Simulation summary

| compound | space group | case | method | remark | result |
|---|---|---|---|---|---|
| Co | P6_3/mmc | free-standing 1.19 nm thick (0001) film, slab of 6 atomic layers, ordered Cl adlayer (9.6 atoms/nm²) on the top surface, 300 K, transport along [11-20] | r²SCAN on rescaled PBEsol geometries | not checked against measurements; the adsorbed atoms are so close that they probably repel and overlap | ballistic Landauer conductance per width 13.9 G₀/nm; area-specific ballistic conductance G_bal/A 0.896 ×10¹⁵ S/m²; area-normalized ballistic conductance relative to bulk 0.845; conductivity relative to bulk at the same constant relaxation time 0.765; majority-spin fraction of the ballistic conductance 53 % |
| PtAl2 | Fm-3m | free-standing 0.63 nm thick (110) film, 3 atomic layers, 300 K, current along [001] | PBEsol + non-self-consistent spin-orbit coupling on rescaled r²SCAN geometries | not checked against measurements | ballistic conductance per width G/W at -0.2 eV relative to the Fermi level 5.05 G₀/nm; ballistic conductance per width G/W at -0.1 eV relative to the Fermi level 5.46 G₀/nm; ballistic conductance per width G/W at +0.1 eV relative to the Fermi level 4.96 G₀/nm; ballistic conductance per width G/W at +0.2 eV relative to the Fermi level 4.39 G₀/nm |
| TaN | Fm-3m | free-standing 0.44 nm thick (100) film, 2-atomic-layer film with current flowing along [001] at 300 K | PBEsol + non-self-consistent spin-orbit coupling on rescaled r²SCAN geometries | not checked against measurements | ballistic conductance per width G/W at -0.2 eV relative to the Fermi level 7.72 G₀/nm; ballistic conductance per width G/W at -0.1 eV relative to the Fermi level 8.17 G₀/nm; ballistic conductance per width G/W at +0.1 eV relative to the Fermi level 8.94 G₀/nm; ballistic conductance per width G/W at +0.2 eV relative to the Fermi level 9.00 G₀/nm |
| Re | P63/mmc | free-standing 0.45 nm thick (0001) film, 2 atomic layers, 300 K, current along [11-20] | RPBE on rescaled r²SCAN geometries | not checked against measurements | ballistic Landauer conductance per width 8.54 G₀/nm; area-specific ballistic conductance G_bal/A 1.47 ×10¹⁵ S/m²; area-normalized ballistic conductance relative to bulk 1.33; conductivity relative to bulk at the same constant relaxation time 1.23 |
| PtAl | P2_13 | free-standing 1.22 nm thick (100) film, 10 atomic planes, top and bottom Al/Pt-terminated and truncated 0.92 Å above the next Al/Pt plane, ordered N adatoms on the top face at a coverage of 4.2 nm⁻², 300 K, in-plane transport along the better-conducting <100> axis | DFT-r2SCAN | not checked against measurements; the adsorbed layer is unstable against desorbing as molecules | ballistic conductance per width G/W at -0.2 eV relative to the Fermi level 3.66 G₀/nm; ballistic conductance per width G/W at -0.1 eV relative to the Fermi level 3.46 G₀/nm; ballistic conductance per width G/W at +0.1 eV relative to the Fermi level 4.52 G₀/nm; ballistic conductance per width G/W at +0.2 eV relative to the Fermi level 5.05 G₀/nm |
| TaP | I41md | free-standing 1.14 nm thick (001) film, 8 atomic layers, unlike faces with the top one Ta-terminated, with 9 N atoms/nm² adsorbed in an ordered layer on the top face, 300 K, current along the more conductive in-plane <100> axis | DFT-r2SCAN | not checked against measurements | ballistic Landauer conductance per width 5.84 G₀/nm; area-specific ballistic conductance G_bal/A 0.397 ×10¹⁵ S/m²; area-normalized ballistic conductance relative to bulk 7.78; conductivity relative to bulk at the same constant relaxation time 6.21 |
| MoSi2 | I4/mmm | free-standing 1.19 nm thick (101) film, 12-atomic-layer slab, both surfaces Si-terminated, unrelaxed spacing of 0.99 Å to the subsurface Mo layer, ordered O adlayer (7.4 atoms/nm²) on the top surface, T = 300 K, transport along [010] | PBEsol on rescaled r²SCAN geometries | not checked against measurements | ballistic Landauer conductance per width 7.08 G₀/nm; area-specific ballistic conductance G_bal/A 0.464 ×10¹⁵ S/m²; area-normalized ballistic conductance relative to bulk 3.94; conductivity relative to bulk at the same constant relaxation time 2.17; G_bal/G_bal,clean along the same crystal direction 0.934 |